1. simple cubic Bi (space group Pm-3m): DFT (PBEsol) density 10.37 g/cm³, mean distance to the nearest neighbour 3.222 Å, lattice constant a 3.222 Å, mean distance from the Bi site to its 6 nearest neighbours 3.222 Å [experiment: Bi (rhombohedral, R-3m): density = 9.8 g/cm³ (298 K)]
2. CoAu3AgCd3 (space group P4mm): DFT (PBE) density 12.52 g/cm³, mean distance to the nearest neighbour 2.877 Å, lattice constant a 4.265 Å, lattice constant c 7.984 Å, mean distance from the Au site to its first shell of neighbours 2.927 Å
3. GeHf2N4 (space group P2_1/m): DFT (PBE) density 7.645 g/cm³, mean distance to the nearest neighbour 1.965 Å, lattice constant a 8.025 Å, lattice constant b 3.396 Å, lattice constant c 8.702 Å, β of the conventional cell 117.2 °
4. lithium metaphosphate (LiPO3) (space group R3m): rev-vdW-DF2 density 1.829 g/cm³, mean distance to the nearest neighbour 1.562 Å, lattice constant a 5.623 Å, lattice constant c 8.543 Å, mean distance from the Li site to its 3 nearest neighbours 1.870 Å [experiment: LiPO3 (phase not stated): density = 2.461 g/cm³]
5. Sn4SiGe3N8 (space group P1): DFT (PBE) density 5.134 g/cm³, mean distance to the nearest neighbour 1.902 Å, lattice constant a 5.471 Å, lattice constant b 6.384 Å, lattice constant c 7.986 Å, mean distance from the Sn site to its 4 nearest neighbours 2.506 Å
6. PbSnCO (space group R3m): rev-vdW-DF2 density 7.660 g/cm³, mean distance to the nearest neighbour 2.228 Å, lattice constant a 3.667 Å, lattice constant c 19.77 Å, mean distance from the O site to its 4 nearest neighbours 2.333 Å
7. B3AlP4 (space group P-4m2): DFT (PBEsol) density 2.818 g/cm³, mean distance to the nearest neighbour 2.030 Å, lattice constant a 3.323 Å, lattice constant c 9.782 Å, mean distance from the B site to its 4 nearest neighbours 1.995 Å
8. SeI (space group Aea2): r2SCAN+D3(BJ) density 4.909 g/cm³, mean distance to the nearest neighbour 2.442 Å, lattice constant a 15.54 Å, lattice constant b 6.782 Å, lattice constant c 5.286 Å, mean distance from the Se site to its first shell of neighbours 2.267 Å
9. Ni4TiPbO8 (space group F-43m): DFT (PBEsol) (remark: not the ground state) density 6.764 g/cm³, mean distance to the nearest neighbour 1.946 Å, lattice constant a 8.466 Å, mean distance from the Pb site to its 4 nearest neighbours 2.106 Å
10. ZrReS4 (space group P-6m2): PBE+D3(BJ) density 5.800 g/cm³, mean distance to the nearest neighbour 2.476 Å, lattice constant a 3.378 Å, lattice constant c 11.75 Å, mean distance from the Re site to its 6 nearest neighbours 2.416 Å
11. Ge2ScSbTe5 (space group R3m): rev-vdW-DF2 density 5.848 g/cm³, mean distance to the nearest neighbour 2.884 Å, lattice constant a 4.184 Å, lattice constant c 53.37 Å, mean distance from the Sc site to its 6 nearest neighbours 2.944 Å
12. LiWO3 (space group R-3c): DFT (PBEsol) density 7.617 g/cm³, mean distance to the nearest neighbour 1.965 Å, lattice constant a 5.166 Å, lattice constant c 13.51 Å, mean distance from the W site to its 6 nearest neighbours 1.944 Å
13. B1 aluminum arsenide: DFT (PBE) density 4.532 g/cm³, mean distance to the nearest neighbour 2.653 Å, lattice constant a 5.306 Å, shortest distance from Al to another atom 2.653 Å [experiment: AlAs (phase not stated): density = 3760 kg/m³, or 3.76 g/cm³ (4 K)]
14. Na4I3Cl (space group Pm-3m): DFT (PBE) density 3.266 g/cm³, mean distance to the nearest neighbour 3.185 Å, lattice constant a 6.369 Å, mean distance from the Na site to its 6 nearest neighbours 3.185 Å
15. Pb2TeS (space group Imma): DFT (PBE) density 7.557 g/cm³, mean distance to the nearest neighbour 3.013 Å, lattice constant a 7.655 Å, lattice constant b 7.859 Å, lattice constant c 8.387 Å, mean distance from the Pb site to its first shell of neighbours 3.610 Å
16. HgCdS2 (space group P3m1): DFT (PBEsol) density 6.220 g/cm³, mean distance to the nearest neighbour 2.534 Å, lattice constant a 4.150 Å, lattice constant c 6.751 Å, mean distance from the Cd site to its 4 nearest neighbours 2.530 Å
17. BaGeCO (space group P3m1): r2SCAN meta-GGA density 4.776 g/cm³, mean distance to the nearest neighbour 2.138 Å, lattice constant a 3.945 Å, lattice constant c 6.138 Å, mean distance from the Ba site to its 4 nearest neighbours 2.598 Å
18. ZrTi2VSi8 (space group Pmm2): r2SCAN meta-GGA density 4.414 g/cm³, mean distance to the nearest neighbour 2.499 Å, lattice constant a 3.537 Å, lattice constant b 3.583 Å, lattice constant c 13.73 Å, mean distance from the V site to its 10 nearest neighbours 2.604 Å
19. Cu4CdMgSn2S8 (space group P-42m): DFT (PBEsol) density 4.485 g/cm³, mean distance to the nearest neighbour 2.327 Å, lattice constant a 5.512 Å, lattice constant c 10.78 Å, mean distance from the Mg site to its 4 nearest neighbours 2.457 Å
20. AlB4N4P (space group Cm), at 7.5 GPa: rev-vdW-DF2 density 2.871 g/cm³, mean distance to the nearest neighbour 1.519 Å, shortest distance from N to its first shell of neighbours 1.377 Å, longest distance from N to its first shell of neighbours 1.574 Å, change in volume -19.21 %
21. InGaN2 (space group P3m1), P3m1 atomic arrangement with 38% mixed pairs: DFT (PBEsol) density 6.586 g/cm³, mean distance to the nearest neighbour 2.001 Å, lattice constant a 3.354 Å, lattice constant c 22.00 Å
22. PdNi3Sn4 (space group Pm): DFT (PBEsol) density 9.242 g/cm³, mean distance to the nearest neighbour 2.551 Å, lattice constant a 5.864 Å, lattice constant b 3.840 Å, lattice constant c 6.044 Å, β of the conventional cell 90.00 °
23. SiTa (space group I-4m2): DFT (PBEsol) density 10.56 g/cm³, mean distance to the nearest neighbour 2.517 Å, lattice constant a 4.834 Å, lattice constant c 2.812 Å, mean distance from the Ta site to its 6 nearest neighbours 2.616 Å
24. In2AsSb (space group P-4m2): DFT (PBEsol) (remark: doubtful) density 5.693 g/cm³
25. TiSeS (space group P-3m1): PBE+D3(BJ) density 4.595 g/cm³, mean distance to the nearest neighbour 2.475 Å, lattice constant a 3.411 Å, lattice constant c 11.40 Å, mean distance from the Ti site to its 6 nearest neighbours 2.475 Å
26. indium monotelluride (InTe) (space group P6_3/mmc): PBE+D3(BJ) density 5.681 g/cm³, mean distance to the nearest neighbour 2.825 Å, lattice constant a 4.314 Å, lattice constant c 17.59 Å, shortest distance from In to another atom 2.789 Å [experiment: InTe (tetragonal, I4/mcm): density = 6.29 g/cm³]
27. Au3In2Ag (space group C2/m): DFT (PBEsol) density 13.53 g/cm³, mean distance to the nearest neighbour 2.760 Å, lattice constant a 9.479 Å, lattice constant b 5.104 Å, lattice constant c 5.644 Å, β of the conventional cell 123.4 °
28. RbFe2O6 (space group Fd-3m): DFT (PBEsol) density 4.395 g/cm³, mean distance to the nearest neighbour 1.945 Å, lattice constant a 9.605 Å, mean distance from the Fe site to its 6 nearest neighbours 1.820 Å
29. In2B3N5 (space group Fmm2): rev-vdW-DF2 density 4.781 g/cm³, mean distance to the nearest neighbour 1.574 Å, lattice constant a 6.301 Å, lattice constant b 14.25 Å, lattice constant c 5.138 Å, mean distance from the In site to its 3 nearest neighbours 2.031 Å
30. InGa2AlO6 (space group R3), R3 order with 50% unlike pairs: DFT (PBE) density 6.007 g/cm³, mean distance to the nearest neighbour 1.950 Å, lattice constant a 5.135 Å, lattice constant c 27.40 Å
31. NbVS5 (space group Pmn2_1): DFT (PBE) density 2.343 g/cm³, mean distance to the nearest neighbour 2.197 Å, lattice constant a 4.449 Å, lattice constant b 6.809 Å, lattice constant c 14.23 Å, mean distance from the S site to its first shell of neighbours 2.319 Å
32. Zr4Co7Ge6 (space group Im-3m), uniaxially strained by +0.5% along [110]: DFT (PBE) density 8.207 g/cm³, mean distance to the nearest neighbour 2.520 Å, shortest distance from Co to its first shell of neighbours 2.432 Å, longest distance from Co to its first shell of neighbours 2.520 Å, mean transverse strain -0.119 %